With hybrid DFT (HSE06), we obtain for the Al–Hf complex (Al_Ge–Hf_Ge) in alpha-quartz GeO2 (charge 0, spin 1/2, about C1 symmetry, nucleus: Ge with 4 O at 1.73 to 1.75 Å, 3.62 Å from the atom with the most spin) (remark: HSE06, which gave the structure, may spread the hole too far; the sign means little, as η is near 1) a quadrupole coupling eQVzz/h of ⁷³Ge of 11.3 MHz and a field-gradient asymmetry η of 0.90.